[r²SCAN on r²SCAN+rVV10 geometries] hydroxylated monoclinic HfO₂(-111) surface (2.3 terminal OH/nm², 2.3 bridging OH/nm²), surface O atom (bonded to 2 H and Hf; 0.5 Å above the adsorbate-free surface's top heavy atom) beside intact adsorbed CoCp(CO)2, coverage 0.76 per nm² (remark: a bond of the surface opens): O Bader charge (ground state) = -1.32 e
[r2SCAN] alpha-aluminum oxide, C_Al-Oᵢ complex, charge -3: atoms-in-molecules (AIM) charge of one oxygen atom 1.1 Å from the defect's center = -1.38 e, atoms-in-molecules (AIM) charge of one oxygen atom 1.5 Å from the defect's center = -1.43 e, atoms-in-molecules (AIM) charge of one oxygen atom 2.2 Å from the defect's center = -1.63 e, atoms-in-molecules (AIM) charge of one aluminum atom 2.3 Å from the defect's center = 2.47 e, atoms-in-molecules (AIM) charge of one aluminum atom 2.4 Å from the defect's center = 2.51 e, mean Bader charge on 2 O atoms at 2.5 Å from the defect centre = -1.63 e
[r2SCAN] α-quartz silicon dioxide, B_Si-Zr_Si complex, charge -1, atom: O with 1 B at 1.46 Å and 1 Zr at 1.89 Å, 1.5 Å from the defect: net Bader charge on O in the ground state = -1.38 e, change in O Bader charge relative to the perfect crystal = 0.24 e
[r2SCAN] IGZO [P2/m, #10], Zr_Ga defect, Ga and Zn ordered in rows, charge +1, atom: O with 1 Ga at 1.89 Å, 2 Zn at 2.03 to 2.04 Å and 1 Zr at 2.21 Å, 2.2 Å from the defect: net Bader charge on O in the ground state = -1.34 e, change in O Bader charge relative to the perfect crystal = -0.04 e
[r2SCAN] HZO [Pc, #7], Si_Hf-Oᵢ complex, polar orthorhombic phase, Hf and Zr in alternate (001) planes, charge 0: atoms-in-molecules (AIM) charge of one oxygen atom 0.9 Å from the defect's center = -0.80 e, atoms-in-molecules (AIM) charge of one oxygen atom 1.9 Å from the defect's center = -0.72 e, atoms-in-molecules (AIM) charge of one oxygen atom 2.0 Å from the defect's center = -1.42 e, mean Bader charge on 2 O atoms at 2.1 Å from the defect centre = -1.43 e, atoms-in-molecules (AIM) charge of one oxygen atom 2.2 Å from the defect's center = -1.45 e, atoms-in-molecules (AIM) charge of one oxygen atom 2.6 Å from the defect's center = -1.24 e
[r2SCAN] bixbyite indium(III) oxide, C_O defect, charge +4 (remark: metastable, as the same atoms form a lower defect): atoms-in-molecules (AIM) charge of one oxygen atom 1.8 Å from the defect's center = -1.27 e, atoms-in-molecules (AIM) charge of one indium atom 2.0 Å from the defect's center = 1.81 e, atoms-in-molecules (AIM) charge of one oxygen atom 2.3 Å from the defect's center = -1.28 e, atoms-in-molecules (AIM) charge of one indium atom 2.4 Å from the defect's center = 1.86 e, atoms-in-molecules (AIM) charge of one indium atom 2.5 Å from the defect's center = 1.87 e, mean Bader charge on 2 O atoms at 2.6 Å from the defect centre = -1.25 e
[r2SCAN] diamond-cubic Ge [Fd-3m], Al on Ge's site next to interstitial O, at the measured lattice, charge -1, atom: O with 1 Al at 1.69 Å and 1 Ge at 1.76 Å, part of the defect: net Bader charge on O in the ground state = -1.42 e